Relaxed structures from a DFT study of S on Te's site at the Te core of the 30° Shockley partial in CdTe (F-43m)

They can include metastable forms and reference structures, such as a clean host or a free molecule. Learned potentials proposed many of the starting structures, and made any amorphous part.

The defect in the dipole's cell (Cd288STe287, charge +3, net moment 1 μB), relaxed in r2SCAN:
576
Lattice="24.8616 -22.7179 1.0841 23.4425 22.7179 -1.3517 0 0 18.5481" pbc="T T T"
Te 14.413 10.862 -0.656
Cd 33.184 11.863 -0.673
Te 30.526 10.885 -0.554
Te 19.832 7.079 -0.478
Te 27.894 7.084 -0.453
Cd 30.551 8.055 -0.53
Te 22.49 10.857 -0.484
Cd 17.102 11.792 -0.543
Cd 25.167 11.806 -0.488
Te 17.13 14.645 -0.544
Te 25.184 14.646 -0.464
Cd 19.823 15.571 -0.466
Cd 27.858 15.607 -0.514
Cd 27.969 4.253 -0.357
Cd 22.515 8.018 -0.442
Te 19.891 18.419 -0.383
Te 27.921 18.447 -0.426
Cd 22.584 19.378 -0.36
Cd 25.524 0.467 -0.155
Te 30.859 -0.513 -0.142
Cd 33.474 0.51 -0.142
Cd 31.097 -3.351 0.103
Te 36.624 -4.199 0.202
Te 17.773 -8.043 0.333
Cd 36.601 -7.079 0.325
Cd 14.982 -3.337 0.257
Cd 12.366 -6.995 0.547
Te 12.292 -4.151 0.577
Cd 39.335 -3.375 0.609
Te 9.731 -8.026 0.723
Cd 7.144 -3.288 0.834
Te 7.428 -0.451 0.909
Te 39.604 -0.5 0.918
Te 47.619 -0.498 0.888
Cd 44.965 0.472 0.932
Cd 4.743 0.487 1.032
Te 4.925 3.317 1.318
Cd 7.627 4.241 1.315
Cd 39.963 4.369 1.324
Te 7.677 7.088 1.443
Te 39.939 7.173 1.402
Cd 37.235 0.752 1.567
Te 37.261 3.508 1.638
Cd 10.361 8.032 1.592
Cd 34.541 8.125 1.625
Te 34.533 10.942 1.637
Te 13.155 3.257 1.695
Cd 13.073 11.824 1.652
Cd 15.82 4.25 1.812
Te 15.785 7.091 1.751
Te 31.903 7.113 1.786
Cd 18.475 8.02 1.829
Te 18.46 10.865 1.781
Te 26.51 10.864 1.83
Cd 21.146 11.799 1.832
Cd 29.178 11.821 1.768
Te 21.172 14.644 1.85
Te 29.18 14.657 1.802
Te 21.283 3.304 1.948
Cd 31.937 4.29 1.871
Te 23.869 7.08 1.882
Cd 26.541 8.029 1.863
Cd 23.855 15.593 1.858
Te 23.929 18.436 1.945
Cd 26.609 19.408 1.902
Te 29.309 3.288 1.971
Cd 23.958 4.245 1.974
Te 18.834 -0.482 2.12
Cd 13.577 0.449 2.14
Cd 21.496 0.475 2.125
Te 26.859 -0.496 2.18
Te 34.863 -0.502 2.188
Cd 29.515 0.462 2.168
Te 24.374 -4.261 2.369
Te 32.493 -4.267 2.436
Cd 19.001 -3.31 2.397
Cd 27.051 -3.331 2.366
Te 21.737 -19.418 2.517
Cd 24.421 -18.448 2.451
Te 24.485 -15.612 2.533
Cd 27.167 -14.662 2.514
Te 27.186 -11.821 2.526
Cd 29.87 -10.887 2.548
Te 21.785 -8.031 2.529
Te 29.855 -8.041 2.493
Cd 24.463 -7.099 2.477
Cd 35.184 -3.368 2.484
Cd 19.183 -14.618 2.624
Te 35.25 -11.836 2.639
Cd 21.831 -10.865 2.564
Cd 16.416 -7.112 2.646
Cd 32.541 -7.126 2.554
Te 16.352 -4.282 2.552
Te 19.15 -11.795 2.665
Te 37.95 -8.031 2.66
Cd 13.762 -10.836 2.811
Te 13.731 -8.007 2.826
Cd 40.649 -7.137 2.856
Te 40.706 -4.275 2.928
Cd 43.421 -3.358 3.02
Cd 11.085 -3.276 3.023
Cd 8.4 -7.096 3.053
Te 8.43 -4.26 3.15
Te 43.614 -0.511 3.236
Cd 40.997 0.515 3.244
Cd 8.586 0.603 3.276
Te 3.398 -0.468 3.373
Te 11.18 -0.465 3.377
Cd 0.716 0.472 3.45
Te 41.201 3.318 3.627
Te 8.965 3.381 3.683
Cd 38.592 8.115 3.723
Cd 11.702 4.265 3.907
Te 11.713 7.099 3.928
Te 35.908 7.207 3.929
Cd 35.862 4.409 3.968
Te 14.417 10.868 3.984
Cd 33.174 11.848 3.968
Te 17.25 3.332 4.147
Cd 14.412 8.014 4.057
Cd 30.543 8.047 4.108
Te 30.516 10.878 4.084
Cd 17.106 11.794 4.094
Te 17.134 14.647 4.093
Cd 27.854 15.602 4.13
Te 33.288 3.315 4.193
Te 19.835 7.098 4.162
Te 27.885 7.079 4.184
Cd 22.521 8.027 4.195
Te 22.49 10.864 4.155
Cd 25.169 11.807 4.15
Te 25.182 14.647 4.177
Cd 19.828 15.573 4.168
Te 27.91 18.446 4.224
Te 25.296 3.289 4.309
Cd 27.956 4.247 4.282
Cd 19.937 4.269 4.251
Te 19.898 18.422 4.25
Cd 22.59 19.382 4.264
Cd 17.588 0.541 4.438
Te 14.991 -0.51 4.491
Te 22.832 -0.487 4.465
Te 30.864 -0.514 4.502
Cd 25.501 0.46 4.481
Cd 33.479 0.509 4.498
Cd 28.448 -18.457 4.732
Te 20.336 -4.257 4.73
Te 28.42 -4.27 4.693
Cd 31.101 -3.352 4.741
Cd 23.012 -3.319 4.676
Te 25.758 -19.41 4.756
Cd 20.445 -18.437 4.844
Te 28.513 -15.618 4.823
Cd 31.203 -14.68 4.849
Cd 25.843 -10.882 4.844
Te 25.811 -8.042 4.798
Cd 20.428 -7.095 4.84
Cd 28.492 -7.114 4.806
Te 36.622 -4.202 4.839
Te 20.481 -15.607 4.932
Cd 23.162 -14.656 4.855
Te 23.162 -11.82 4.879
Te 31.225 -11.832 4.867
Te 33.918 -8.043 4.885
Cd 15.048 -3.313 4.876
Cd 17.8 -10.855 4.986
Cd 33.915 -10.904 4.964
Te 17.751 -8.023 4.974
Cd 36.599 -7.083 4.964
Te 15.119 -11.783 5.112
Cd 12.418 -7.162 5.196
Cd 39.332 -3.377 5.247
Te 12.433 -4.332 5.261
Te 9.733 -8.042 5.36
Cd 7.139 -3.337 5.498
Te 47.647 -0.493 5.486
Te 39.602 -0.501 5.554
Cd 44.987 0.47 5.552
Te 7.382 -0.472 5.653
Cd 12.614 0.413 5.714
Cd 4.683 0.475 5.732
Te 4.916 3.31 5.979
Cd 7.596 4.293 5.993
Cd 39.961 4.373 5.957
Te 39.933 7.177 6.028
Te 7.674 7.119 6.112
Cd 37.235 0.754 6.204
Te 13.036 3.213 6.213
Te 37.259 3.509 6.274
Cd 10.388 7.985 6.277
Cd 34.537 8.101 6.259
Te 34.533 10.917 6.269
Cd 13.069 11.815 6.294
Cd 15.743 4.151 6.384
Te 15.743 7.013 6.385
Te 31.897 7.098 6.42
Te 18.438 10.831 6.418
Cd 29.176 11.827 6.407
Te 29.195 14.667 6.44
Cd 31.933 4.275 6.505
Te 23.86 7.072 6.52
Cd 18.428 7.981 6.464
Cd 26.534 8.024 6.501
Te 26.508 10.861 6.467
Cd 21.124 11.775 6.47
Te 21.154 14.623 6.487
Cd 23.834 15.576 6.497
Cd 26.572 19.391 6.546
Te 21.256 3.29 6.596
Te 29.302 3.278 6.605
Cd 23.937 4.237 6.617
Te 23.899 18.421 6.582
Te 18.852 -0.531 6.765
Te 26.842 -0.502 6.816
Te 34.865 -0.504 6.827
Cd 21.521 0.464 6.784
Cd 29.501 0.452 6.805
Te 24.373 -4.266 6.995
Cd 27.051 -3.335 6.999
Cd 24.428 -18.452 7.078
Cd 27.171 -14.669 7.141
Te 29.855 -8.047 7.129
Cd 24.458 -7.104 7.111
Te 32.494 -4.269 7.075
Cd 18.998 -3.379 7.068
Cd 35.184 -3.37 7.122
Te 21.744 -19.419 7.151
Te 24.488 -15.616 7.165
Te 27.186 -11.828 7.161
Cd 21.827 -10.867 7.197
Cd 29.871 -10.895 7.18
Te 21.778 -8.033 7.158
Cd 32.541 -7.128 7.192
Te 16.317 -4.249 7.25
Cd 19.178 -14.621 7.256
Te 35.256 -11.873 7.295
Te 19.145 -11.798 7.292
Te 37.948 -8.039 7.299
Cd 16.412 -7.085 7.3
Cd 13.778 -10.904 7.458
Te 13.759 -8.081 7.503
Cd 40.647 -7.141 7.492
Te 40.706 -4.278 7.563
Cd 11.231 -3.408 7.644
Cd 8.423 -7.084 7.692
Cd 43.42 -3.357 7.651
Te 8.509 -4.235 7.787
Te 43.619 -0.509 7.855
Cd 41.001 0.517 7.873
Te 3.331 -0.485 8.037
Cd 0.661 0.478 8.09
Cd 8.238 0.675 8.053
Te 11.769 -0.616 8.192
Te 8.989 3.335 8.332
Te 41.2 3.321 8.26
Cd 38.594 8.086 8.366
Cd 11.785 4.068 8.602
Cd 35.858 4.399 8.606
Te 11.723 6.946 8.594
Te 35.903 7.197 8.569
Te 14.404 10.827 8.619
Cd 33.157 11.789 8.598
Cd 14.389 7.969 8.694
Cd 30.532 8.018 8.742
Te 30.495 10.846 8.718
Cd 17.09 11.772 8.73
Te 17.121 14.628 8.729
Te 17.124 3.313 8.802
Te 33.284 3.308 8.831
Te 19.8 7.062 8.795
Te 27.872 7.062 8.82
Cd 22.492 7.996 8.83
Te 22.47 10.836 8.79
Cd 25.149 11.785 8.785
Te 25.163 14.627 8.81
Cd 19.814 15.561 8.805
Cd 27.836 15.58 8.763
Te 25.289 3.278 8.942
Cd 19.858 4.231 8.883
Cd 27.95 4.232 8.916
Te 19.879 18.411 8.886
Te 27.886 18.423 8.851
Cd 22.569 19.374 8.904
Cd 17.74 0.617 9.033
Te 22.823 -0.495 9.129
Te 30.86 -0.519 9.136
Cd 25.495 0.452 9.127
Cd 33.475 0.503 9.134
Te 14.371 -0.641 9.238
Te 28.416 -4.277 9.329
Cd 23.04 -3.325 9.311
Te 25.741 -19.409 9.398
Cd 28.427 -18.452 9.382
Te 25.808 -8.044 9.432
Cd 28.49 -7.121 9.441
Te 20.369 -4.279 9.374
Cd 31.097 -3.357 9.378
Cd 20.445 -18.437 9.476
Te 28.502 -15.615 9.464
Cd 23.16 -14.657 9.486
Cd 31.182 -14.66 9.511
Te 23.157 -11.821 9.513
Te 31.22 -11.818 9.511
Cd 25.839 -10.885 9.477
Te 33.918 -8.044 9.521
Cd 20.438 -7.119 9.487
Te 36.624 -4.205 9.477
Te 20.478 -15.606 9.566
Cd 17.801 -10.872 9.619
Cd 33.915 -10.904 9.6
Te 17.761 -8.041 9.604
Cd 36.599 -7.085 9.602
Cd 14.913 -3.449 9.602
Te 15.128 -11.815 9.769
Cd 12.388 -7.299 9.857
Cd 39.335 -3.377 9.883
Te 9.691 -8.107 10
Te 12.331 -4.48 9.992
Cd 7.125 -3.39 10.115
Te 47.611 -0.5 10.125
Te 39.607 -0.502 10.186
Cd 44.957 0.471 10.189
Te 7.297 -0.531 10.365
Cd 4.623 0.477 10.386
Te 4.908 3.305 10.613
Cd 39.961 4.367 10.597
Cd 7.597 4.266 10.664
Te 7.672 7.099 10.743
Te 39.933 7.172 10.679
Cd 37.237 0.749 10.839
Te 37.259 3.505 10.911
Cd 10.388 7.964 10.895
Cd 34.534 8.092 10.9
Te 34.527 10.906 10.911
Cd 13.067 11.802 10.926
Te 13.112 3.161 11.012
Te 15.757 7.036 11.03
Cd 29.15 11.774 11.045
Cd 31.931 4.271 11.144
Te 31.893 7.092 11.059
Cd 18.444 7.989 11.113
Cd 26.515 7.995 11.137
Te 18.439 10.835 11.055
Te 26.48 10.83 11.104
Cd 21.125 11.775 11.107
Te 21.149 14.621 11.122
Te 29.138 14.607 11.078
Cd 23.83 15.573 11.133
Te 21.231 3.277 11.212
Te 29.3 3.275 11.241
Cd 15.771 4.193 11.166
Cd 23.917 4.214 11.245
Te 23.841 7.05 11.154
Te 23.889 18.417 11.215
Cd 26.565 19.387 11.183
Te 18.716 -0.512 11.419
Cd 21.421 0.447 11.409
Cd 29.504 0.451 11.441
Te 26.847 -0.507 11.452
Te 34.866 -0.506 11.463
Te 24.374 -4.268 11.642
Cd 27.052 -3.339 11.638
Cd 24.415 -18.447 11.721
Cd 24.461 -7.106 11.749
Te 32.493 -4.271 11.711
Cd 19.007 -3.361 11.67
Cd 13.416 0.395 11.716
Te 21.733 -19.419 11.788
Te 24.48 -15.612 11.802
Cd 27.163 -14.663 11.782
Te 27.182 -11.823 11.797
Cd 21.827 -10.872 11.837
Cd 29.867 -10.893 11.828
Te 21.783 -8.038 11.807
Te 29.853 -8.046 11.768
Cd 32.539 -7.129 11.827
Cd 35.184 -3.372 11.758
Cd 19.177 -14.624 11.893
Te 35.256 -11.892 11.92
Te 19.144 -11.8 11.933
Te 37.945 -8.05 11.934
Cd 16.416 -7.14 11.935
Te 16.353 -4.303 11.865
Cd 13.779 -10.939 12.113
Cd 40.643 -7.148 12.129
Te 13.768 -8.12 12.166
Te 40.701 -4.284 12.201
Cd 8.366 -7.189 12.341
Cd 11.032 -3.5 12.318
Cd 43.414 -3.362 12.292
Te 8.354 -4.362 12.445
Te 43.613 -0.514 12.501
Cd 40.996 0.512 12.514
Te 10.996 -0.699 12.734
Te 3.281 -0.488 12.681
Cd 0.623 0.48 12.723
Cd 8.465 0.555 12.743
Te 41.197 3.316 12.901
Te 8.963 3.324 12.986
Cd 38.594 8.094 13.017
Cd 35.862 4.401 13.245
Te 11.72 6.999 13.237
Te 35.906 7.198 13.211
Cd 33.169 11.813 13.242
Cd 11.716 4.14 13.28
Cd 14.398 7.985 13.341
Te 14.407 10.842 13.258
Te 19.821 7.077 13.437
Cd 30.536 8.027 13.381
Te 22.474 10.845 13.428
Te 30.508 10.855 13.358
Cd 17.095 11.778 13.37
Cd 25.152 11.787 13.426
Te 17.124 14.633 13.366
Te 25.155 14.625 13.45
Cd 19.817 15.564 13.443
Cd 27.827 15.575 13.406
Te 17.225 3.302 13.469
Te 33.286 3.311 13.469
Cd 19.912 4.245 13.535
Te 27.877 7.065 13.456
Cd 22.507 8.008 13.472
Te 19.884 18.413 13.525
Te 27.858 18.412 13.492
Cd 22.575 19.377 13.545
Te 25.285 3.281 13.572
Cd 27.948 4.234 13.551
Te 22.799 -0.489 13.732
Cd 25.474 0.452 13.744
Te 30.864 -0.516 13.772
Cd 17.512 0.502 13.802
Cd 33.48 0.506 13.771
Cd 23.016 -3.319 13.947
Te 14.898 -0.532 13.94
Te 25.737 -19.408 14.033
Cd 28.426 -18.445 14.02
Te 20.343 -4.257 14.007
Te 28.418 -4.272 13.968
Cd 31.1 -3.353 14.013
Cd 20.439 -18.438 14.115
Te 28.501 -15.609 14.097
Cd 23.157 -14.657 14.126
Te 31.222 -11.838 14.148
Cd 25.839 -10.883 14.116
Te 25.81 -8.043 14.071
Cd 20.432 -7.096 14.122
Cd 28.49 -7.114 14.078
Te 36.622 -4.207 14.113
Te 20.477 -15.608 14.203
Cd 31.196 -14.687 14.158
Te 23.158 -11.821 14.153
Cd 33.914 -10.914 14.225
Te 33.917 -8.051 14.153
Cd 36.597 -7.088 14.235
Cd 15.016 -3.357 14.182
Cd 17.803 -10.873 14.263
Te 17.764 -8.043 14.254
Te 15.127 -11.807 14.436
Cd 12.415 -7.216 14.492
Cd 39.332 -3.379 14.521
Te 9.726 -8.082 14.644
Te 12.423 -4.398 14.574
Cd 7.073 -3.328 14.767
Te 39.606 -0.504 14.829
Te 47.612 -0.497 14.779
Cd 44.958 0.469 14.832
Te 7.166 -0.498 14.984
Cd 4.544 0.518 15.03
Cd 39.963 4.365 15.238
Te 4.903 3.332 15.255
Cd 7.627 4.225 15.336
Te 39.939 7.169 15.32
Te 7.675 7.073 15.395
Cd 37.238 0.751 15.481
Cd 10.373 7.988 15.537
Cd 34.539 8.108 15.538
Te 13.122 3.185 15.617
Te 37.259 3.507 15.552
Te 34.534 10.924 15.554
Cd 13.066 11.816 15.562
Te 15.764 7.041 15.667
Te 31.899 7.103 15.697
Cd 18.449 7.993 15.749
Te 18.445 10.841 15.694
Te 26.508 10.859 15.74
Cd 21.13 11.78 15.747
Cd 29.177 11.817 15.681
Te 29.182 14.652 15.709
Cd 15.797 4.189 15.763
Cd 31.934 4.28 15.78
Te 23.868 7.077 15.793
Cd 26.54 8.024 15.775
Te 21.152 14.626 15.762
Cd 23.833 15.577 15.774
Cd 26.568 19.385 15.825
Te 21.28 3.302 15.863
Te 29.304 3.282 15.876
Cd 23.955 4.244 15.889
Te 23.892 18.419 15.859
S 10.986 -0.706 16.119
Te 18.855 -0.486 16.096
Te 26.843 -0.498 16.072
Te 34.866 -0.503 16.101
Cd 13.272 0.367 16.111
Cd 21.514 0.477 16.07
Cd 29.501 0.456 16.071
Te 24.372 -4.262 16.27
Te 32.493 -4.266 16.347
Cd 19.01 -3.318 16.333
Cd 27.049 -3.33 16.273
Te 21.73 -19.42 16.425
Cd 24.411 -18.446 16.355
Te 24.48 -15.611 16.44
Cd 27.162 -14.663 16.418
Te 27.183 -11.822 16.435
Te 21.784 -8.031 16.437
Te 29.854 -8.041 16.403
Cd 24.461 -7.1 16.385
Cd 35.184 -3.369 16.394
Cd 19.183 -14.626 16.534
Cd 21.831 -10.865 16.475
Cd 29.866 -10.888 16.454
Cd 32.539 -7.125 16.457
Te 16.359 -4.28 16.503
Te 35.252 -11.872 16.557
Te 19.153 -11.803 16.572
Te 37.947 -8.038 16.57
Cd 16.415 -7.109 16.575
Cd 13.771 -10.872 16.763
Te 13.751 -8.047 16.828
Cd 40.646 -7.141 16.766
Te 40.705 -4.278 16.839
Cd 11.053 -3.157 16.757
Cd 43.421 -3.359 16.931
Cd 8.403 -7.091 16.96
Te 8.438 -4.26 17.044
Te 43.618 -0.512 17.147
Cd 8.896 0.393 17.109
Cd 41 0.511 17.154
Te 3.276 -0.491 17.344
Cd 0.624 0.484 17.386
Te 41.202 3.316 17.54
Te 9.051 3.218 17.604
Cd 38.593 8.102 17.648
Te 35.906 7.205 17.848
Cd 11.75 4.172 17.885
Cd 35.859 4.407 17.883
Te 11.731 7.028 17.864
Cd 14.409 8.008 17.967
Te 17.225 3.299 18.089
Te 33.285 3.316 18.106
Te 25.312 3.294 18.215
Cd 19.91 4.242 18.166
Te 14.782 -0.526 18.375
Te 22.863 -0.486 18.387
Cd 17.435 0.478 18.359
Te 20.363 -4.26 18.646
Te 28.414 -4.268 18.603
Cd 23.032 -3.318 18.587
Te 25.73 -19.404 18.669
Cd 28.416 -18.44 18.653
Te 28.497 -15.603 18.737
Te 25.81 -8.039 18.708
Cd 28.491 -7.113 18.715
Cd 20.444 -18.436 18.755
Te 20.482 -15.606 18.845
Cd 23.163 -14.654 18.767
Cd 31.183 -14.659 18.773
Te 23.162 -11.818 18.791
Te 31.219 -11.816 18.778
Cd 25.843 -10.88 18.755
Te 33.917 -8.029 18.789
Cd 20.441 -7.095 18.758
Cd 17.811 -10.87 18.897
Cd 33.909 -10.887 18.856
Te 15.132 -11.798 19.057
